First-principles data

Crystal, Space group, Method, Lightness (L*), CIELAB a*, CIELAB yellow-blue coordinate b*, Chroma (C*ab)
CaGaN, P4/nmm, r²SCAN, 64, 12, 13, 18
Ag3GaAl6, P-3m1, r²SCAN, 93, 0.00, -1, 1
Ti₂RhAu, P4/mmm, r²SCAN, 78, 2, 3, 4
Y₂PdGe, Amm2, r²SCAN, 75, -2, 2, 3
CaSc₂Ni₃, P4/mmm, r²SCAN, 71, 4, 4, 6
Mg₂Cu₄Au₃, C2/m, r²SCAN, 87, 3, 17, 18
Mg₅In₂Ga₅, C2/m, r²SCAN, 93, 0.00, -1, 1
CuIr₂Te₄, Fd-3m, r²SCAN, 71, 2, -5, 5
Hf₂NiAu₃, P4mm, r²SCAN, 74, -1, -4, 5
Sc₃Ni₇Ga₂, R-3m, r²SCAN, 79, 2, 4, 4
yttrium hexaboride, Pm-3m, r²SCAN, 44, -3, -23, 23
Ti₄MnIr₅, P4/mmm, r²SCAN, 77, 0.00, -2, 2
RaHfAs₂, R-3m, r2SCAN+rVV10, 68, -2, 12, 12
Ir₃Pt, R-3m, r²SCAN, 90, 0.00, 1, 1
Ta₆AlSi, Pm-3, r²SCAN, 80, -2, 1, 2
ScHfZrCu, P4mm, r²SCAN, 77, 4, -1, 4